Calculated properties

Formula; Space group; Case; Theory; Remark; Result
thermal ALD of ScSi on Sc/Si-terminated ScSi(010) (axes c < a < b) from ScCp2Cl, then SiH2Cl2; -; doses: 10 Pa for 2 s then 100 Pa for 10 s, with 5 s purges; a mean-field microkinetic model on optB88-vdW//rev-vdW-DF2 (worse than guessing on published processes); "this model missed its lab check; the model has no silicide that is richer in Si; the model has no sink for the precursor's carbon, so any that stays limits growth; saturation is unsure, as dense layers rebuild the surface; no growth of ScSi, with solid ScCl3 favoured; that may be false, as this functional puts deposition too far uphill"; net Sc growth per cycle (100 °C) 0.00 atoms/nm²
p(2×2) asymmetric-dimer phase of bare Si(100); -; "band of the Hf-N stretch of N bonded to two C and Hf (mixed with the rock of CH3 bonded to N; symmetric N-C stretch of CH3 bonded to N; the higher in wavenumber of 2 such; one mode per cell) at the reacting site after the step HfCp(NMe2)3 → Hf(C5H5)(NMe2)2* + NMe2*, simulation cell of 1.2 nm²"; r2SCAN+rVV10; "not checked against measurements; the product may have lower forms"; infrared intensity (per cell, field normal to the surface) 2.6 km/mol
Cr₂O₃ (bulk); R-3c; etch reaction 1/2 Cr2O3(s) + 3 HCOOH(g) → Cr(HCOO)3(g) + 1.5 H2O(g); ωB97M-V//r2SCAN+rVV10; "only r2SCAN+rVV10 has a lab check's verdict; the last uptake includes an O atom's return to its site"; overall reaction energy per atom removed 0.85 eV
parallel-stacked bilayer MoSi₂N₄ (AbBcBbA BcCaCcB); -; biaxial strain of +2%, stacking sequence read from the bottom up, capital letters denote anions; HSE06 on r2SCAN+rVV10 geometries; not checked against measurements; mean electrostatic potential at the upper layer's atoms minus the lower's 153.3 mV
(Y, P) co-doped monoclinic HfO₂ (P21/c) with 3.12% Y and 3.12% P on the cation sites; -; unstressed, disorder represented by a single Hf₃₀YPO₆₄ quasirandom cell; LDA; not checked against measurements; "shortest edge of the pseudocubic cell 5.066 Å; middle edge of the pseudocubic cell 5.133 Å; longest edge of the pseudocubic cell 5.268 Å"
monoclinic HfO₂; P2₁/c; Nb(Hf)-Oᵢ associate, charge 0, spin 1/2, about C1 symmetry, nucleus: Hf with 8 O at 2.06 to 2.34 Å, 2.11 Å from the atom with the most spin; r2SCAN on HSE06 geometries; "this charge is never the stable one; the isotropic part lacks core polarization"; "isotropic ¹⁷⁷Hf hyperfine coupling a -25.4 MHz; axial ¹⁷⁷Hf hyperfine coupling b (A∥ = a + 2b) -0.60 MHz"
amorphous GaZnO_x (Ga/Zn = 1/5); -; "O atom (bonded to 1 Ga and 3 Zn; 3.81 Å from the defect) at interstitial H (charge -1; as H on metal; nearest metals Zn at 1.6 Å, Zn at 1.8 Å, Zn at 3.0 Å, Zn at 3.0 Å and Zn at 3.2 Å)"; LAK on r2SCAN geometries; "such values missed their lab check; a learned potential made the glass; usually not the lowest form at this charge"; quadrupole coupling C_Q of ¹⁷O -2.37 MHz
interstitial O atom in the vicinity of the a-SiO₂/a-InGaZnO₄ interface; -; distance to interface 1 = 3.7 Å, in a-InGaZnO₄, CN(O) = 1 at q = +2, CN(Ga) = 2 and CN(In) = 1 at q = -2, E_F - E_VBM(a-InGaZnO₄) = 0, μ referenced to O₂ molecules; HSE06; "one site in one model; its depth differs with its charge; not checked against measurements"; formation energy (charge -1) 3.52 eV
one sulfur atom on suspended monolayer 1H-WSe₂ with a single top-side selenium vacancy; -; translocation transition state; r2SCAN+rVV10; bonds of the sheet break open; "height above the sheet's mid-plane -2.46 Å; Bader charge of S -0.52 e; magnetic moment in the PAW sphere of S 0.00 μB; shortest distance from the guest S to the sheet's Se 2.16 Å; shortest distance from the guest S to the sheet's W 2.48 Å; largest displacement of an atom of the sheet 1.31 Å"
bare wurtzite ZnO(10-10); -; "Sn atom (in C6H18N3Sn; bonded to 3 N, and to 2 O of the surface) of the adsorbed product of the step Sn(NMe2)4 → Sn(NMe2)3* + NMe2*, coverage 0.75 per nm²"; PBEsol ΔSCF on r2SCAN+rVV10 geometries; "its lab check passed, but had no case like this; its calibration, in a metal, may not carry over; the product may have lower forms"; core-level Sn 3d5/2 binding energy (from the vacuum level of the adsorbate-free surface, calibrated to one measured line) 491.84 eV
a 2-atom Mg cluster on monolayer 1T-PtSe2; -; unreacted with the surface; r2SCAN+rVV10; this method missed its lab check; energy of the heaped or upright form less the flat-lying form 0.44 eV
Ca adatom on a freestanding 2H-WS₂ monolayer; -; -; HSE06; such sites, shapes and spins missed their lab check; "net spin moment (charge +2) 0.0 μB; distance from the Ca atom to its nearest neighbour, S (charge +2) 2.69 Å; height of the Ca atom above the sheet's outer atomic plane (charge +2) 1.93 Å; Bader charge of the Ca atom (charge +2) 1.62 e; net spin moment (charge +1) 1 μB; distance from the Ca atom to its nearest neighbour, S (charge +1) 2.82 Å"